With HSE06 on r²SCAN geometries, we obtain for a Ga atom (bonded to 4 O at 1.83 to 1.88 Å) (the higher in coupling of 2 such) in a-In–Ga–Zn–O with cation ratio In:Ga:Zn = 2:2:1 (pristine structure from quench run 1) (remark: such values missed their lab check; a learned potential made the glass) a NQCC C_Q for Ga-71 of -12.4 MHz. With LAK on r²SCAN geometries, we obtain for an In atom (with a share of the trapped electrons; neighbours O at 2.15, 2.23, 2.31, 2.31 and 2.34 Å; nearest metal In at 2.81 Å; 2.98 Å from the defect) at interstitial H (charge -1; as a hydroxyl; nearest metals Zn at 2.2 Å, Zn at 2.3 Å, Ga at 2.4 Å, In at 2.7 Å and In at 3.0 Å) in amorphous InGaZnO4 (remark: such values missed their lab check, which had only other elements; a learned potential made the glass; it may ionize in a larger cell; metals trap two of the electrons, and in HSE06 such forms are almost never as stable as charge +1; includes a lasting rearrangement of the glass) a ¹¹⁵In quadrupole coupling C_Q (eQV_zz/h) of -324 MHz and a quadrupole asymmetry parameter η of 0.31. With harmonic transition-state theory on optB88-vdW//rev-vdW-DF2, we obtain for IrH* dissociation into Ir* + H* over Si-terminated IrSi(011) (axis order b < a < c) (remark: the same calculation in rev-vdW-DF2 missed its lab check on barriers) a log10 of the forward rate constant in s⁻¹ at 200 °C of 5.8, a log10 of the forward rate constant in s⁻¹ at 300 °C of 7.1, a log10 of the forward rate constant in s⁻¹ at 400 °C of 7.9 and a log₁₀(k_−1/s⁻¹), reverse step, per site with θ = 1 for each reacting adsorbate, T = 300 °C of 9.1. With ωB97M-V/C-PCM//B3LYP-D4, we obtain for the aqueous oxidation of the Si-Ge bond of SiHF2-GeH3 (a cluster model of SiGe) by HO2⁻ (3 further explicit waters, etchant at 1 mol/L, multistep oxidation) (remark: this method missed its lab check) a reactant-complex free energy at 25 °C, referenced to the free reactants of 16.9 kJ/mol, a Gibbs free energy change for forming the intermediate adduct from the separated reactants at 25 °C of -62.6 kJ/mol, a relative Gibbs energy of TS2 at 25 °C (forming Ge–O, breaking Si–Ge and O–O, transferring H, separated reactants = 0) of -24.2 kJ/mol and a product-complex free energy at 25 °C, referenced to the free reactants of -526.6 kJ/mol. Calculations on Si₂Cl₆ adsorbed on H-terminated Si(100)-(2×1) with one H per dimer atom (adsorbed as the whole molecule, 0.85 per square nanometre) with r²SCAN+rVV10 yield a total Bader charge summed over the adsorbate atoms, net of nuclear charge of -0.03 e and a vacuum level shift ΔE_vac due to adsorption of 0.05 eV. Calculations on the reaction CH3CCH* → CH3CC* + H* on Ni-terminated δ-Ni2Si(100) (axes b < a < c) with rev-vdW-DF2 yield a stretched C-H bond length in the TS geometry (bond breaking) of 1.88 angstrom, a modulus of the imaginary harmonic frequency of the transition structure on a rigid slab of 546 cm^-1, a Q_ads^TS (Bader, net) of -1.02 e and a ZPVE correction to the forward barrier height of -0.16 eV. With harmonic transition-state theory on RPBE//rev-vdW-DF2, we obtain for the surface reaction cyclo[C(CCH)CCHCHCH](ads) → cyclo[C(CC)CCHCHCH](ads) + H(ads) on IrAl(110) with mixed Al/Ir termination a log10 of the forward rate constant in s⁻¹ at 200 °C of -1.6, a log10 of the forward rate constant in s⁻¹ at 300 °C of 1.0, a log10 of the forward rate constant in s⁻¹ at 400 °C of 2.9 and a log₁₀(k_−1/s⁻¹), reverse step, per site with θ = 1 for each reacting adsorbate, T = 300 °C of 3.9. With ωB97X-D3(BJ), we obtain for the gas-phase reaction CoCp(CO) + Si(OH)2(OSiH3)2 → CoH(OSi(OH)(OSiH3)2)Cp(CO) (second reactant: a molecular model of a geminal silanol; surface modeled: silica) a ΔS_act at 298 K and 1 bar (triplet PES, separated reactants as reference) of -197.4 J/(mol K) and a ZPE correction to ΔH‡ (triplet surface, relative to separated reactants) of -9.4 kJ/mol. Calculations on CCHCHCHC* → CCHCHCC* + H* on Cu(111) with RPBE//rev-vdW-DF2 (remark: a much lower path may exist) yield a forward barrier Ea,fwd, referenced to the adsorbed reactant of 1.92 eV. Calculations on Ruddlesden-Popper Sr4Ti3O10 ((001) film at +2% biaxial strain, space group Aea2, the ideal Ruddlesden-Popper cell's axes a ≤ b) with DFT (LDA) (remark: not checked against measurements; the cell is polar, so this may be a frozen ferroelectric's response) yield a P_ionic from formal oxidation states of 14.9 μC/cm². Calculations on a slab model of the monoclinic ZrO₂ (001) surface (P21/c, free-standing, 2 cation layers) (adsorbate-free) with one-shot HSE06 on r²SCAN+rVV10 orbitals and geometries (remark: not checked against measurements; it may have no barrier to the lower form; only metastable; the k-mesh can miss a band edge) yield an electron affinity measured from the bulk EC to the mean of the two surface vacuum levels of 2.65 eV. Calculations on Mo at the (11-23)[1-100] symmetric tilt boundary in hexagonal close-packed Ru (taking the place of ruthenium atoms, 3.63 solute atoms per square nanometre) with r²SCAN + Landauer transport (remark: this method missed its lab check on pure metals' clean boundaries; may not be converged) yield an additional specific resistance due to the solute of 0.013 fΩ m², a resistance–area product (RA) of 0.662 fΩ m², an average reflection probability R of 53.5 % and an areal Landauer conductance of 0.8087 ×10¹⁵ S/m².